[r2SCAN] Na2HfSe2S [C2/m]: energy above hull = 4 meV/atom, cohesive energy = 4.35 eV/atom, density = 5.07 g/cm³, formation energy with spin-orbit coupling = -1.591 eV/atom
[r2SCAN] BaAuGa [P213]: field gradient Vzz (Ba) = -2.74 ×10²¹ V/m², field gradient's asymmetry (Ba) = 0.00, quadrupole coupling size (Ba) = 15.6 MHz, highest NQR line (Ba) = 7.82 MHz, field gradient Vzz (Ga) = 8.71 ×10²¹ V/m², field gradient's asymmetry (Ga) = 0.00